Computed values

crystal  case  functional  remark  result
a-SiO<sub>2</sub> (4.1 OH/nm²)  reaction OH* + aniline → NHPh* + H2O, 1.45 nm² cell, gas at 10 Pa  transition-state theory on ωB97M-V//r²SCAN+rVV10  r2SCAN+rVV10 missed its lab check on sticking probabilities; one patch of a glass that a learned potential made; the slab has a lower form  Arrhenius activation energy for reaction from the adsorbed state (250 °C) 1.81 eV; log10 k<sub>fwd</sub> (k<sub>fwd</sub> in s⁻¹, adsorbed reactant) at 250 °C -5.6; lg(k<sub>rev</sub>/s⁻¹), T = 250 °C 9.0; lg of the reactive collision probability at the surface at 250 °C -12.7
reaction Ni(tmeda)Cl2* + H* → Ni(tmeda)Cl* + HCl* on Ni-terminated δ-Ni2Si(100) (axes b < a < c)  tmeda: tetramethylethylenediamine  harmonic transition-state theory on rev-vdW-DF2  this method missed its lab check on barriers; only an estimate, as no saddle converged  log10 k<sub>fwd</sub> (s⁻¹ per site, unit coverages) at 200 °C 4.1; log10 k<sub>fwd</sub> (s⁻¹ per site, unit coverages) at 300 °C 6.0; log10 k<sub>fwd</sub> (s⁻¹ per site, unit coverages) at 400 °C 7.3; log₁₀(k_−1/s⁻¹), reverse step, per site with θ = 1 for each reacting adsorbate, T = 300 °C 1.7
gas-phase ion-pair formation e⁻ + PH2(NHtBu) → PH2⁻ + NHtBu⁺ (rearranged) + e⁻  -  CCSD(T)//ωB97X-D3(BJ)  not checked against measurements  0 K thermochemical threshold energy 6.86 eV
isolated neutral Pd–Au atom pair  lowest electronic state found, relative to the separate atoms  scalar-relativistic ωB97M-V  not checked against measurements  two-body interaction energy at 1.5 Å separation 31.44 eV; two-body interaction energy at 1.6 Å separation 19.82 eV; two-body interaction energy at 1.8 Å separation 7.014 eV; two-body interaction energy at 2 Å separation 1.591 eV; two-body interaction energy at 2.2 Å separation -0.535 eV; two-body interaction energy at 2.4 Å separation -1.203 eV